{"formula": "interstitial H near the interface of SiO2 on Si0.5Ge0.5(001) strained to Si", "case": "8.6 Å into the Si0.5Ge0.5 from interface 1, bonded to 1 Ge + 1 Si at charge +1, bonded to 1 Si at charge -1", "xc": "HSE06 hybrid DFT", "remark": "one site in one model; a metastable level; includes a wider rearrangement of the stack; this method missed its lab check", "defect transition level (+1/0) above EV of Si0.5Ge0.5 [eV]": 0.56, "E_CBM(Si0.5Ge0.5) − ε(+1/0) [eV]": 0.18, "E(+1/0) − EV, with EV of amorphous SiO2 [eV]": 4.52, "(+1/0) charge transition level below the CBM of amorphous SiO2 [eV]": 2.95}